Calculated properties

crystal  system  theory  remark  reaction energy before product desorption, relative to the separated reactants [eV]
bare Cu(111)  reaction Hf(NEtMe)4 → Hf(NEtMe)3* + NEtMe* (Hf(NEtMe)4 = tetrakis(ethylmethylamido)hafnium) at a full inhibitor layer of ethanol (bound by EtOH → C2H5O* + ½ H2; 4.7 per nm²), 1.48 nm² cell  r2SCAN+rVV10  not checked against measurements; a product has no bond to the surface, and might desorb; includes a rearrangement of the surface; the inhibitors move aside, over an unknown barrier  -0.91